First-principles data

PBEsol on HSE06 geometries gives Li replacing Al next to Ti replacing Al in AlN (aluminium nitride) (charge 0, spin 1/2, about Cs symmetry, nucleus: Al with 4 N at 1.87 to 1.91 Å, 1.89 Å from the atom with the most spin, mean of 2 alike) (remark: the isotropic part lacks core polarization) an isotropic ²⁷Al hyperfine coupling a of -19.4 MHz and an axial ²⁷Al hyperfine coupling b (A∥ = a + 2b) of 0.67 MHz.
r2SCAN on HSE06 geometries predicts that Ca on Al's site next to Si on Al's site in alpha-Al2O3 (R-3c) (charge +1, spin 1/2, about C1 symmetry, nucleus: Al with 6 O at 1.80 to 2.18 Å, 2.18 Å from the atom with the most spin) (remark: the isotropic part lacks core polarization) has an isotropic ²⁷Al hyperfine coupling a of -18.2 MHz and an axial ²⁷Al hyperfine coupling b (A∥ = a + 2b) of 0.32 MHz.